Crystal	Space group	Case	Functional	Remark	Result
Co₃La₇Y	No. 143	neutral V_Co, supercell of 33 atoms	DFT (PBEsol)	-	density of states within about 0.4 eV of the Fermi energy 1.251 states/eV per atom
AuCu₄Mg₂Zn₂	No. 44	-	r2SCAN meta-GGA	-	density of states within about 0.4 eV of the Fermi energy 0.274 states/eV per atom; excess enthalpy over a mechanical mixture of I4/mmm AuCu₄Zn₄ and I4/mmm AuCu₄Mg₄ -13.61 meV atom⁻¹
Co₆Cu₂Nb₃Ta	No. 8	neutral Oᵢ, supercell of 36 atoms	vdW-DF2	-	density of states within about 0.4 eV of the Fermi energy 1.167 states/eV per atom
Au₆TiZr	No. 12	-	HSE06 hybrid DFT	-	density of states within about 0.4 eV of the Fermi energy 0.490 states/eV per atom
Ga₆Rh₄Y	No. 187	Co_Rh (10-fold site), sublattice concentration 1/12	HSE06 hybrid DFT	doubtful: a missing or small moment may come from starting with too little spin, or none	density of states within about 0.4 eV of the Fermi energy 0.299 states/eV per atom
CuGaN₂Ti₄	No. 187	neutral Cuᵢ, supercell of 32 atoms	HSE06 hybrid DFT	-	density of states within about 0.4 eV of the Fermi energy 0.407 states/eV per atom
Al₃Cu₄	No. 148	Zn_Cu (next to 7 Al and 7 Cu), 12.5% Zn doping	DFT (PBEsol)	-	density of states within about 0.4 eV of the Fermi energy 0.276 states/eV per atom
MoS₈Ta₂Zr	No. 25	neutral V_S (next to 2 Mo and 1 Ta), supercell of 24 atoms	rVV10	-	density of states within about 0.4 eV of the Fermi energy 0.451 states/eV per atom; near-E_F spin polarization 7.43 %; net spin magnetic moment per cell 2.093 μB; max. atomic spin moment m_s 0.337 μB
CaPd₆Ta	No. 123	-	OFR2	doubtful	density of states within about 0.4 eV of the Fermi energy 0.312 states/eV per atom
BiGaPt₅	No. 123	-	r2SCAN+SOC	-	density of states within about 0.4 eV of the Fermi energy 0.395 states/eV per atom
Au₃Sb	No. 59	-	HSE06 hybrid DFT	-	density of states within about 0.4 eV of the Fermi energy 0.279 states/eV per atom
CaSiZn	No. 194	neutral V_Si, supercell of 24 atoms	r2SCAN meta-GGA	-	density of states within about 0.4 eV of the Fermi energy 0.343 states/eV per atom
CuIr₂Ta	No. 139	Pd_Ir, sublattice concentration 1/16	BLYP	-	density of states within about 0.4 eV of the Fermi energy 0.515 states/eV per atom
Au₄Ta	No. 12	neutral Hᵢ, supercell of 30 atoms	HSE06 hybrid DFT	-	density of states within about 0.4 eV of the Fermi energy 0.450 states/eV per atom
CuPt₆Zr	No. 123	-	r2SCAN meta-GGA	-	density of states within about 0.4 eV of the Fermi energy 0.764 states/eV per atom
TaW5Mo	Fmm2	V substituting for W (site 1 of 5), 5% V	HSEsol	-	density of states within about 0.4 eV of the Fermi energy 0.350 states/eV per atom
Ta5VCN5	P3m1	neutral Ta vacancy (site 4 of 5), 48-atom cell	r2SCAN meta-GGA	-	density of states within about 0.4 eV of the Fermi energy 0.243 states/eV per atom
ReSe₈W₃	No. 44	P_Se (site 4 of 4), sublattice concentration 1/16	rVV10	-	density of states within about 0.4 eV of the Fermi energy 0.234 states/eV per atom
Mo₃Ta₁₃	No. 38	neutral Heᵢ, supercell of 32 atoms	DFT (PBEsol)	-	density of states within about 0.4 eV of the Fermi energy 1.010 states/eV per atom
CuGaNSr	No. 129	neutral V_Sr, supercell of 32 atoms	r2SCAN meta-GGA	-	density of states within about 0.4 eV of the Fermi energy 0.225 states/eV per atom
In4N2PAs	P3m1	Ge substituting for P, 1 in 4	r2SCAN meta-GGA	-	density of states within about 0.4 eV of the Fermi energy 0.140 states/eV per atom
Co₃Nb₂Sn	No. 194	-	r2SCAN meta-GGA	-	density of states within about 0.4 eV of the Fermi energy 1.261 states/eV per atom
Sb₃Ti₂Zn	No. 115	-	HSE06 hybrid DFT	-	density of states within about 0.4 eV of the Fermi energy 0.498 states/eV per atom
Al₃Co₂PdZr₃	No. 157	neutral Pd_Zr, supercell of 27 atoms	r2SCAN meta-GGA	-	density of states within about 0.4 eV of the Fermi energy 0.626 states/eV per atom
PtSe₃SnTe₃Zr	No. 8	-	rVV10	-	density of states within about 0.4 eV of the Fermi energy 0.303 states/eV per atom; excess enthalpy over a mechanical mixture of P3m1 ZrPt₂Se₃Te₃ and P3m1 ZrSn₂Se₃Te₃ -5.663 meV atom⁻¹
Ni₂Rh₃	No. 139	Pd_Rh (next to 4 Ni and 8 Rh), sublattice concentration 1/15	DFT (PBEsol)	-	density of states within about 0.4 eV of the Fermi energy 1.724 states/eV per atom
MgRhZr	No. 62	-	optB86b-vdW	-	density of states within about 0.4 eV of the Fermi energy 0.622 states/eV per atom
HfP₂Sb₂Zr₃	No. 156	neutral Hf_Sb (next to 3 Hf and 3 Zr), supercell of 32 atoms	HSE06 hybrid DFT	-	density of states within about 0.4 eV of the Fermi energy 0.403 states/eV per atom
La8Ir3PdAu4	R-3m	neutral La vacancy (next to 3 Au, 2 Ir and 1 Pd), 32-atom cell	DFT (PBEsol)	-	density of states within about 0.4 eV of the Fermi energy 0.608 states/eV per atom
Ca3Pt2Ga9	C2/m	neutral Ca-on-Pt antisite, 28-atom cell	rev-vdW-DF2	-	density of states within about 0.4 eV of the Fermi energy 0.286 states/eV per atom
4Hb-tantalum disulphide	-	-	r2SCAN meta-GGA	-	density of states within about 0.4 eV of the Fermi energy 0.511 states/eV per atom
Ca2PtAl3	P63/mmc	neutral Pt vacancy, 36-atom cell	r2SCAN+SOC	-	density of states within about 0.4 eV of the Fermi energy 0.368 states/eV per atom